- BaLiTeF (space group P4/nmm, no. 129): PBEsol volume 24.0 Å³/atom
- ZnCuO$_{2}$ (space group P4mm, no. 99): AM05 density of states within about 0.2 eV of the Fermi level 0.228 states/eV per atom, mean Fermi velocity 5.308 10⁵ m/s
- cinnabar-type mercuric selenide (space group P3$_{1}$21, no. 152): SCAN mean electron mass 0.84 m_e; vs experimental value: HgSe (F-43m): electron mass 0.03 m_e (density-of-states)
- purple gold (AuAl$_{2}$), +0.8% uniaxial strain along [001]: PBE density 7.488 g/cm³, mean distance to the nearest neighbour 2.624 Å, shortest distance from Al to its first shell of neighbours 2.624 Å, longest distance from Al to its first shell of neighbours 2.624 Å, mean transverse strain -0.323 %; vs experimental value: unstrained AuAl2 (C1, Fm-3m): density 7.5 g/cm³